Ti2V2AlN3 in P63/mmc was studied in GFN1-xTB (tight binding), where its shear modulus (Hill average) equals 84.66 GPa, its Young's modulus (Hill average) equals 214.4 GPa, its elastic constant C11 equals 307.1 GPa, its elastic constant C12 equals 113.7 GPa, its elastic constant C13 equals 85.10 GPa and its elastic constant C33 equals 220.7 GPa.
the (11-20) IrNi2Sb6 surface in P-31m (9.9 Å film) was studied in PBEsol, where its work function equals 4.63 eV.